DFT results

According to r²SCAN+rVV10, zinc-blende-type Ga0.75Sc0.25N alloyed with Lu at a cation fraction of 2.08% (fully relaxed Ga35Sc12LuN48 supercell, one special quasi-random structure) has an average Bader charge of Ga of 1.63 e, an average Bader charge of Sc of 1.88 e, an average Bader charge of Lu of 1.91 e and an average Bader charge of N of -1.70 e.
According to r²SCAN+rVV10, antipolar o-Hf0.5Zr0.5O2 (Pbca) containing 3.12% Ga and 3.12% Sc on a cation basis plus compensating V_O on 1.56% of the O sublattice (fully relaxed Hf15Zr15GaScO63 supercell, one special quasi-random structure) has an average Bader charge of Ga of 2.00 e, an average Bader charge of Hf of 2.73 e, an average Bader charge of Zr of 2.68 e, an average Bader charge of Sc of 2.14 e and an average Bader charge of O of -1.35 e.
At the r²SCAN+rVV10 level, layered hexagonal (held flat) GaN with Sc on 41.7% of the cation sites, with the dopants filling whole columns along c (stress-free, Ga28Sc20N48 cell) shows an average Bader charge of Ga of 1.66 e, an average Bader charge of Sc of 1.90 e and an average Bader charge of N of -1.76 e.
At the r²SCAN+rVV10 level, Zn/Ta co-doped rocksalt GaN with 16.7% Zn and 8.33% Ta on the cation sites (fully relaxed Ga36Zn8Ta4N48 supercell, one special quasi-random structure) shows an average Bader charge of Ga of 1.74 e, an average Bader charge of Ta of 2.65 e, an average Bader charge of Zn of 1.20 e and an average Bader charge of N of -1.73 e.
According to r²SCAN+rVV10, rock salt GaN with Be on 8.33% of the cation sites and O on 8.33% of the anion sites (stress-free, one quasi-random Ga44Be4N44O4 cell) has an average Bader charge of Ga of 1.77 e, an average Bader charge of Be of 1.73 e, an average Bader charge of N of -1.81 e and an average Bader charge of O of -1.38 e.
According to r²SCAN+rVV10, rock salt GaN with Y on 25% of the cation sites (stress-free, one quasi-random Ga36Y12N48 cell) has an average Bader charge of Ga of 1.64 e, an average Bader charge of Y of 2.02 e and an average Bader charge of N of -1.74 e.
At the r²SCAN+rVV10 level, wurtzite GaN with Zn on 4.17% of the cation sites and Hf on 4.17% of the cation sites (stress-free, one quasi-random Ga44Zn2Hf2N48 cell) shows an average Bader charge of Ga of 1.66 e, an average Bader charge of Zn of 1.11 e, an average Bader charge of Hf of 2.34 e and an average Bader charge of N of -1.67 e.
At the r²SCAN+rVV10 level, vacancy-compensated Si-doped rocksalt GaN (Si on 18.8% and vacancies on 6.25% of all cation sites) (fully relaxed Ga36Si9N48 supercell, one special quasi-random structure) shows an average Bader charge of Ga of 1.75 e, an average Bader charge of Si of 3.12 e and an average Bader charge of N of -1.90 e.
According to r²SCAN+rVV10, (Mg, Ti)-codoped w-GaN with Mg on 16.7% and Ti on 16.7% of cation sites (film orientation (0001), 0% biaxial strain, Ga32Mg8Ti8N48 simulation cell, one quasi-random structure) has an average Bader charge of Ga of 1.65 e, an average Bader charge of Mg of 1.70 e, an average Bader charge of Ti of 2.04 e and an average Bader charge of N of -1.73 e.
At the r²SCAN+rVV10 level, zinc-blende-type Ga0.75Sc0.25N alloyed with Y at a cation fraction of 12.5% (fully relaxed Ga30Sc12Y6N48 supercell, one special quasi-random structure) shows an average Bader charge of Ga of 1.61 e, an average Bader charge of Sc of 1.87 e, an average Bader charge of Y of 1.96 e and an average Bader charge of N of -1.72 e.
According to r²SCAN+rVV10, P21/c Hf0.5Zr0.5O2 with 12.5% of the cations replaced by Ga, charge-balanced by O vacancies at 3.12% site concentration (+2% biaxial strain relative to the polar phase's (111) plane, lowest-energy orientation for this phase, one Hf14Zr14Ga4O62 SQS cell) has an average Bader charge of Ga of 2.00 e, an average Bader charge of Hf of 2.71 e, an average Bader charge of Zr of 2.67 e and an average Bader charge of O of -1.34 e.
At the r²SCAN+rVV10 level, GaN, layered hexagonal, buckling suppressed by constraint, cation-site dopants Mg (4.17%) and Si (4.17%) (fully relaxed Ga44Mg2Si2N48 supercell, one special quasi-random structure) shows an average Bader charge of Ga of 1.71 e, an average Bader charge of Mg of 1.71 e, an average Bader charge of Si of 3.12 e and an average Bader charge of N of -1.76 e.
At the r²SCAN+rVV10 level, tetragonal (P42/nmc) ZrO2 with Ga on 6.25% of the cation sites, Sc on 6.25% of the cation sites and compensating vacancies on 3.12% of the O sites (stress-free, one quasi-random Zr28Ga2Sc2O62 cell) shows an average Bader charge of Ga of 1.98 e, an average Bader charge of Zr of 2.69 e, an average Bader charge of Sc of 2.13 e and an average Bader charge of O of -1.35 e.